DFT results

formula & symmetry & system & theory & remark & result \\
\hline
bare Co(0001) slab & - & surface Co atom (bonded to 9 Co, and to In of the adsorbate; level with the adsorbate-free surface's top heavy atom; one of 3 alike) beside reacted InMe3 (split into CH3In (on Co) and 2 × CH3 (on Co)), adsorbed at a surface density of 1.19 × 10¹⁴ per cm² & PBEsol ΔSCF on r2SCAN+rVV10 geometries & its lab check passed, but had no case like this; its calibration, in a metal, may not carry over; other products may be lower; about the mean of a spin-split line & Co 2p3/2 BE (vs. E$_{F}$, one-point calibration to experiment) 778.15 eV \\
gas-phase reaction HfCl4 + cyclo[OSiH2OSiH2OSiH2OSiH2] → Hf(OSiH2OSiH2OSiH2OSiH2Cl)Cl3 & - & second reactant: a molecular model of a siloxane ring of four Si; surface modeled: silica & ωB97X-D3(BJ) & - & length of the first reactant's hafnium–chlorine bond undergoing reaction 2.31 Å; Mayer's bond order for the reacting hafnium-chlorine bond in the first-listed reactant 1.17; Hf partial charge in the first reactant (Hirshfeld scheme) 0.66 e; reacting Si-O bond distance in reactant 2 1.63 Å; Si–O Mayer bond order in the second reactant (reacting bond) 1.12; Hirshfeld charge of the reacting Si atom in the second reactant 0.5 e \\
low-density amorphous InGaZnO$_{4}$ (4.75 g/cm³) & - & O atom (bonded to 2 In, 1 Ga and 1 Zn; 3.09 Å from the defect) at an O vacancy (charge 0; the missing O was bonded to 1 In and 3 Zn; nearest metals Zn at 1.6 Å, In at 1.6 Å, Zn at 2.3 Å, Zn at 3.0 Å and Zn at 3.1 Å) & LAK on r2SCAN geometries & such values missed their lab check; a learned potential made the glass; includes a lasting rearrangement of the glass & NQCC C_Q for ¹⁷O -2.71 MHz \\
methylated amorphous SiO$_{2}$ with 2.8 × 10¹⁴ Si-CH$_{3}$/cm² and 1.4 × 10¹⁴ OH/cm² (SiOCH model) & - & reaction O-H* + CoCp2 → O-Co(C5H5)* + CpH (CoCp2 = bis(cyclopentadienyl)cobalt), slab cell with a surface area of 1.45 nm² & r2SCAN+rVV10 & not checked against measurements; one patch of a glass that a learned potential made; the slab may have a lower form & energy of the adsorbed products relative to the separated reactants -0.44 eV; ΔE$_{rxn}$ (separated reactants → separated products, surface annealed) 0.68 eV \\
Langmuir–Hinshelwood step H$_{2}$O* + Cl* → HCl* + OH* on the Si-terminated (10$\bar{1}$1) plane of hexagonal-phase MoSi$_{2}$ & - & - & r2SCAN+rVV10//rev-vdW-DF2 & the same calculation in rev-vdW-DF2 missed its lab check & E$_{a}$ relative to separately adsorbed reactants 0.53 eV \\
gas-phase reaction TaF4(SMe) → TaF4 + SMe & - & - & a collision-limit estimate on CCSD(T)//PBE0-D3(BJ) & not checked against measurements & log₁₀ of the upper-bound high-pressure-limit rate coefficient in s⁻¹ at 200 °C -16.3; log₁₀ of the upper-bound high-pressure-limit rate coefficient in s⁻¹ at 300 °C -10.2; log₁₀ of the upper-bound high-pressure-limit rate coefficient in s⁻¹ at 400 °C -5.9 \\
aqueous conversion of [Hf(OH)(H2O)7]³⁺ (dodecahedral, singlet) to [Hf(OH)(H2O)6]³⁺ (pentagonal bipyramidal, singlet) & - & water in the balanced reaction taken as liquid & r2SCAN-D4/SMD//B3LYP-D4 with no outer waters & not checked against measurements & standard Gibbs energy change at 25 °C 8.0 kJ/mol \\
Ru(0001) (clean surface) & - & reaction [CH3S]* + Hf(NMe2)4 → NMe2* + [CH3S]Hf(NMe2)3 (Hf(NMe2)4 = tetrakis(dimethylamido)hafnium) at a full inhibitor layer of methanethiol (bound by MeSH → CH3S* + ½ H2; 6.3 per nm²), supercell area 1.57 nm², p$_{gas}$ = 10 Pa & transition-state theory on optB88-vdW//r2SCAN+rVV10 & not checked against measurements; with estimated vibrations & log10 of the net turnover frequency in s⁻¹ at 150 °C, neglecting competing reactions -27.5; log10 of the net turnover frequency in s⁻¹ at 250 °C, neglecting competing reactions -23.6; log10 of the net turnover frequency in s⁻¹ at 350 °C, neglecting competing reactions -20.8 \\
gas-phase reaction AsMe2(OH) → AsMe2 + OH & - & - & ωB97M-V//PBE0-D3(BJ) & not checked against measurements & enthalpy of bond dissociation at 298 K 350.8 kJ/mol; Δ$_{r}$G (298 K, 1 bar) 306 kJ/mol; Δ$_{r}$G (500 K, 1 bar) 275 kJ/mol; Δ$_{r}$G (700 K, 1 bar) 245 kJ/mol \\
vacancy-compensated La-doped Hf$_{0.5}$Zr$_{0.5}$O$_{2}$ in the antipolar Pbca structure, 6.25% La on cation sites, 1.56% V_O on O sites & - & in-plane cell vectors of the polar phase's (001) plane scaled by +3% biaxial strain, own orientation of lowest energy, one special quasi-random Hf$_{15}$Zr$_{15}$La$_{2}$O$_{63}$ cell & r2SCAN+rVV10 & - & mean La charge state from Bader partitioning, positive for electron loss 2.15 e; mean Hf charge state from Bader partitioning, positive for electron loss 2.73 e; mean Zr charge state from Bader partitioning, positive for electron loss 2.68 e; mean O charge state from Bader partitioning, positive for electron loss -1.36 e \\
SrTiO$_{3}$ (strontium titanate) & Pm$\bar{3}$m, No. 221 & cubic perovskite-type, shear loading on the (110)[1$\bar{1}$0] system, other σ$_{ij}$ = 0 & HSE06 on r2SCAN geometries & in r2SCAN the structure is unstable, or nearly so, even before it's strained; on a coarse k-mesh that may miss the band edges & band-gap energy at the highest point of the r2SCAN stress–strain curve 2.79 eV \\
N_O defect in a-In-Ga-Zn-O with a cation ratio of In:Ga:Zn = 2:1:2 & - & fourfold O site in the pristine host, with Ga at 1.90 Å and Zn at 2.05, 2.05 and 2.05 Å & HSE06 hybrid DFT & a learned potential made the glass; not checked against measurements, and a related check on crystals missed; the RPA puts such levels lower in energy; one site in one model & charge-state transition level (1+/1−) under the CBM 0.09 eV \\
porous organosilicate glass (SiCOH) with two methyl groups to three Si (modelled as Si27C18O45H54) & - & one CO2 molecule, at one cell's bottleneck, centred 2.68 Å from the nearest atom of the undisturbed glass, closest contact C to H 2.72 Å, at the transition state & r2SCAN+rVV10 & the glass is a bond-switching model; a lower path may be missing & molecular Bader charge -0.02 e; r$_{max}$ (longest bond in the molecule) 1.169 Å; Δr$_{max}$ of the host atoms 0.19 Å; strain energy of the glass network 0.01 eV \\
O diffusion toward the bulk at the Al(111) surface & - & θ_O = 2.0 atoms/nm², lowest surface minimum → lowest subsurface minimum ≤ 2.15 Å deep & BEEF-vdW on rescaled rev-vdW-DF2 geometries & - & E$_{a}$ (overall, without ZPE) 1.89 eV \\
reaction Sc(MeCp)2* → Sc(cyclo[C(CH2)CHCHCHCH])(MeCp)* + H* on Al/Sc-terminated Al3Sc(111) & - & - & RPBE//rev-vdW-DF2 & - & barrier height from the adsorbed reactant to the transition state 1.21 eV \\
gas-phase protolysis Ni(tmeda)Cl2 + N2H4 → Ni(NH2NH)(tmeda)Cl + HCl & - & tmeda: tetramethylethylenediamine & collision-limit rate theory on r2SCAN-D4//ωB97X-D3(BJ) & the same calculation in ωB97M-V missed its lab check on rates; no saddle was found, and the real rate may be far lower; a ground state's spin is unsure & base-10 logarithm of an upper limit to the limiting high-pressure rate constant k$_{∞}$ in cm³ molecule⁻¹ s⁻¹ at 100 °C -28.3; base-10 logarithm of an upper limit to the limiting high-pressure rate constant k$_{∞}$ in cm³ molecule⁻¹ s⁻¹ at 200 °C -24.4; base-10 logarithm of an upper limit to the limiting high-pressure rate constant k$_{∞}$ in cm³ molecule⁻¹ s⁻¹ at 300 °C -21.9; base-10 logarithm of an upper limit to the limiting high-pressure rate constant k$_{∞}$ in cm³ molecule⁻¹ s⁻¹ at 400 °C -20.1 \\